Calculated properties

According to HSE06 on r2SCAN+rVV10 geometries, polar orthorhombic HfO2 (space group 29) with cation-site Mg at 6.25% and compensating O vacancies on 3.12% of the O sublattice (epitaxially strained to the (111) plane of the polar phase at -2% biaxial strain, in its own lowest-energy orientation, single Hf30Mg2O62 SQS) (remark: not checked against measurements) has an energy relative to the polar orthorhombic Pca2_1 film of 0.0 meV per formula unit.
At the r2SCAN+rVV10 level, centrosymmetric orthorhombic (Pbcn) HfO2 with La dopants on 6.25% of the metal sites and dopant-compensating vacancies on 1.56% of the O sites (epitaxially strained to the (111) plane of the polar phase at +1% biaxial strain, in its own lowest-energy orientation, single Hf30La2O63 SQS) (remark: not checked against measurements) shows an energy relative to the polar orthorhombic Pca2_1 film of 65.8 meV per formula unit.